First-principles data

According to HSE06-D3(BJ)//r²SCAN+rVV10 with a ωB97M-V cluster correction, the reaction OH* + phenol → OPh* + H2O (surface group's replacement) on α-cristobalite SiO<sub>2</sub>(101) surface with 4.9 single silanol groups/nm² (1.63 nm² supercell) (remark: not checked against measurements) has an energy barrier relative to the adsorbed reactants of 1.64 eV, a transition-state energy relative to the separated reactants of 0.64 eV and a reverse barrier height measured from the adsorbed product state of 1.17 eV.
At the ωB97M-V//r²SCAN+rVV10 level, the reaction C3H8(g) → CH(CH3)2* + H* (dissociative adsorption; CH(CH3)2 goes to the Al atom and H to the N atom) at two bonded surface atoms (bare Al and bare N) on clean (10-10) face of AlN (1.23 nm² surface cell) (remark: r2SCAN+rVV10 missed its lab check on barriers) shows an activation barrier relative to the adsorbed state of 1.02 eV, a transition-state energy relative to the separated reactants of 0.38 eV, an energy barrier of the reverse step of 2.05 eV and an overall barrier height, largest energy difference between any state and a later, higher one of 1.02 eV.
According to RPBE//r²SCAN+rVV10, the etch step CH3F(g) → CH3 (on 1 Au) + F (on 2 Au) (CH3F breaking its C-F bond) on bare Au(111) (1.16 nm² cell) (remark: not checked against measurements; a structure isn't fully relaxed) has an activation barrier relative to the adsorbed state of 2.44 eV, a transition-state energy relative to the separated reactants of 2.59 eV, an E<sub>b</sub>,rev of 1.17 eV and a maximum energy climb along the reaction path, from any state to a later one of 2.59 eV.
According to HSE06-D3(BJ)//r²SCAN+rVV10, the etch step Cl2(g) → Cl (held as an anion, near the surface but with no covalent bond to it) + Cl (on its neighbour Si), with the surface's Si-Si parted (the first reaction of Cl2 near the Si-Si back bond of (*Si)2(*SiH)SiCl) on mono-H-terminated Si(100)-(2×1) (one H bonded to each dimer atom) (1.18 nm² surface cell) (remark: r2SCAN+rVV10 missed its lab check on barriers; a lower path may exist; a structure isn't fully relaxed; another bond may react more easily) has an activation barrier relative to the adsorbed state of 0.81 eV, a transition-state energy relative to the separated reactants of 0.51 eV, an E<sub>b</sub>,rev of 0.92 eV and a maximum energy climb along the reaction path, from any state to a later one of 0.81 eV.
At the r²SCAN+rVV10 level, the reaction AsH2C(CH3)3(g) → AsHC(CH3)3* + H* (dissociative adsorption; AsHC(CH3)3 goes to the In atom and H to the P atom) at two top atoms that face each other across a trough (bare In and bare P) on clean InP(110) (1.47 nm² cell) (remark: this method missed its lab check on barriers) shows an energy barrier relative to the adsorbed reactants of 0.41 eV, a transition-state energy relative to the separated reactants of -0.60 eV and an E<sub>a</sub> (reverse) of 0.24 eV.
At the rev-vdW-DF2//r²SCAN+rVV10 level, the reaction SH* → S* + H* (decomposition of an adsorbed fragment; the group's H moves to a surface Ge atom that is bonded to its site, and its S atom bonds to a surface Ge atom that is two bonds from its site) at neighbouring atoms of two dimers in one row (Ge-SH and Ge-H) on Ge(001)-(2×1), bare except at the reaction site (2.56 nm² surface cell) (remark: r2SCAN+rVV10 missed its lab check on barriers; a state with two lone dangling bonds may have a lower, spin-polarized form) shows an activation energy E<sub>a</sub> of 1.13 eV and an energy barrier of the reverse step of 0.84 eV.
According to r²SCAN+rVV10, the reaction In(CH3)2* → InCH3* + CH3* (decomposition of an adsorbed fragment; the group's CH3 moves to a surface Ga atom that is three or more bonds from its site, and its In atom bonds to a surface Ga atom that is bonded to its site) at two bonded surface atoms (Ga-CH3 and Sb-In(CH3)2) on otherwise clean GaSb(110) (1.58 nm² cell) (remark: this method missed its lab check on barriers; the surface rearranged as it relaxed) has an activation energy E<sub>a</sub> of 1.20 eV and an energy barrier of the reverse step of 0.99 eV.
According to HSE06-D3(BJ)//r²SCAN+rVV10, the reaction CH3* → CH2* + H* (decomposition of an adsorbed fragment; the group's H moves to a surface Ga atom that is two bonds from its site, and its C atom bonds to a surface As atom that is bonded to its site) at two bonded surface atoms (Ga-CH3 and As-H) on otherwise clean GaAs(110) surface (1.35 nm² surface cell) (remark: r2SCAN+rVV10 missed its lab check on barriers) has an activation energy E<sub>a</sub> of 3.40 eV and an energy barrier of the reverse step of 2.09 eV.
According to rev-vdW-DF2//r²SCAN+rVV10, the etch step (*Si)GeCl3 + Cl(g) → *Si• + GeCl4(g) (Cl• breaking the last Ge-Si back bond, from the Ge side; once the site has reacted with 2 Cl2) on 2×1-reconstructed Si<sub>0.5</sub>Ge<sub>0.5</sub>(100) surface, one Cl per dimer atom (Ge site, starting bonds (Å): Cl 2.17, Cl 2.17, Cl 2.17, Si 2.52, cell 1.22 nm²) (remark: r2SCAN+rVV10 missed its lab check on barriers; includes the strain of a crowded layer; one random arrangement of the alloy; semilocal DFT tends to lower or remove radicals' barriers) has an activation barrier relative to the adsorbed state of 0.22 eV and a max_(i<j) (E<sub>j</sub> − E<sub>i</sub>) along the reaction path, including desorption of 0.31 eV.
According to RPBE//r²SCAN+rVV10, the etch step *IrO2 + *O → IrO3(g) (the Ir is an adatom, and takes O from the terrace) on Ir(111) with 8.8 O per nm² on its terrace (1.02 nm² cell) (remark: not checked against measurements; a higher saddle may lie on the way; its electronic state is in doubt) has an energy barrier of 0.69 eV and an activation energy of the reverse reaction, measured from the adsorbed products of 1.06 eV.
According to RPBE//r²SCAN+rVV10, the etch step (*C)3CH + NF2(g) → (*C)3C• + NHF2(g) (NF2• taking H) on diamond(111), with one H on each top C atom (0.88 nm² cell) (remark: r2SCAN+rVV10 missed its lab check on barriers; a state is metallic, and so sensitive to the k-mesh; semilocal DFT tends to lower or remove radicals' barriers) has an activation barrier relative to the adsorbed reactants of 1.09 eV and a ΔE<sub>overall</sub> (maximum of later-state minus earlier-state energy, incl. desorption) of 1.10 eV.
At the rev-vdW-DF2 on r²SCAN+rVV10 geometries level, the reaction Mg-O + NH3 → Mg-NH2 + H-O of one molecule with one Mg-O bond in amorphous MgSiO<sub>3</sub> network (one reaction site selected for a low transition state, bond length 1.91 Å, 5 O on the attacked Mg, 1 Si and 2 Mg on the leaving O, angles to that bond at O of 88° and 170°) (remark: barely checked against measurements; a learned potential made the glass; other bonds change too; probably about 0.2 eV too low, to judge by coupled cluster on molecules; the search is unsure in glasses with a metal; includes the molecule's move from another atom, where it may react more easily; the attacked bond doesn't fully break) shows an E<sub>act</sub> with respect to the molecule's most favorable state next to the bond of 1.16 eV.